Computed values

6H SiC(0001)B/GdVO₄(110) interface | r2SCAN+rVV10 with HSE06 band edges (remark: 4f levels left out) | band offset VBM(SiC) − VBM(GdVO₄) 3.12 eV | band offset CBM(SiC) − CBM(GdVO₄) 1.57 eV
AlN(10-10)/CuAlS₂(101) interface | r2SCAN+rVV10 with HSE06 band edges | band offset VBM(AlN) − VBM(CuAlS₂) -1.63 eV | band offset CBM(AlN) − CBM(CuAlS₂) 0.88 eV
PtS(100)/Sb₂TeSe₂(0001) interface | r2SCAN+rVV10 with HSE06 band edges (remark: this method missed its lab check) | band offset VBM(PtS) − VBM(Sb₂TeSe₂) 0.22 eV
ZnSnAs₂(100)/AlAs(100) interface, fit 2 | r2SCAN+rVV10 with HSE06 band edges (remark: not checked against measurements) | band offset VBM(ZnSnAs₂) − VBM(AlAs) 0.68 eV | band offset CBM(ZnSnAs₂) − CBM(AlAs) -0.66 eV
Bi₂Te₂Se(0001)/MgAl₂Se₄(0001) interface | r2SCAN+rVV10 with HSE06 band edges (remark: this method missed its lab check) | band offset VBM(Bi₂Te₂Se) − VBM(MgAl₂Se₄) -0.06 eV | band offset CBM(Bi₂Te₂Se) − CBM(MgAl₂Se₄) -1.77 eV
CaMg₂N₂(0001)/CaPtO₃(001) interface | r2SCAN+rVV10 with HSE06 band edges | band offset VBM(CaMg₂N₂) − VBM(CaPtO₃) 0.90 eV | band offset CBM(CaMg₂N₂) − CBM(CaPtO₃) 1.11 eV
R-3m Ge4As2Te7(0001) on P-3m1 Pd3P2S8(0001) | r2SCAN+rVV10 with HSE06 band edges | band offset VBM(Ge₄As₂Te₇) − VBM(Pd₃P₂S₈) 1.98 eV | band offset CBM(Ge₄As₂Te₇) − CBM(Pd₃P₂S₈) -0.42 eV
SiC(111)B [F-43m]/ilmenite-type CaSnO₃(01-12) interface | r2SCAN+rVV10 with HSE06 band edges | band offset VBM(SiC) − VBM(CaSnO₃) 2.60 eV | band offset CBM(SiC) − CBM(CaSnO₃) 0.03 eV
F-43m InSb(100) on I-42d ZnSnSb2(100), fit 3 | r2SCAN+rVV10 with dielectric-dependent hybrid r2SCAN band edges (remark: not checked against measurements) | band offset VBM(InSb) − VBM(ZnSnSb₂) -0.08 eV | band offset CBM(InSb) − CBM(ZnSnSb₂) -0.34 eV
InP(100)/MgSiAs₂(001) interface, fit 2 | r2SCAN+rVV10 with HSE06 band edges (remark: not checked against measurements) | band offset VBM(InP) − VBM(MgSiAs₂) -0.08 eV
GaP(100)/CuCl(100) interface, fit 2 | r2SCAN+rVV10 with dielectric-dependent hybrid r2SCAN band edges (remark: not checked against measurements) | band offset VBM(GaP) − VBM(CuCl) 0.09 eV
IrSb₃(110)/RbCaF₃(110) interface | r2SCAN+rVV10 with HSE06 band edges | band offset VBM(IrSb₃) − VBM(RbCaF₃) 5.78 eV | band offset CBM(IrSb₃) − CBM(RbCaF₃) -2.25 eV
CdSiAs₂(101)/AgGaS₂(101) interface | hybrid DFT (HSE06) (remark: this method missed its lab check) | band offset VBM(CdSiAs₂) − VBM(AgGaS₂) 0.30 eV | band offset CBM(CdSiAs₂) − CBM(AgGaS₂) -0.52 eV
LaRhO₃(001)/ZnAs(010) interface | r2SCAN+rVV10 with HSE06 band edges | band offset VBM(LaRhO₃) − VBM(ZnAs) -0.67 eV | band offset CBM(LaRhO₃) − CBM(ZnAs) 0.57 eV
Pnma Cd2GeAs4(001) on Fm-3m ScN(100) | r2SCAN+rVV10 with HSE06 band edges | band offset VBM(Cd₂GeAs₄) − VBM(ScN) 0.62 eV | band offset CBM(Cd₂GeAs₄) − CBM(ScN) 0.43 eV
NaYS₂(0001)/CrGeTe₃(0001) interface | r2SCAN+rVV10 with HSE06 band edges | band offset VBM(NaYS₂) − VBM(CrGeTe₃) 0.10 eV | band offset CBM(NaYS₂) − CBM(CrGeTe₃) 2.73 eV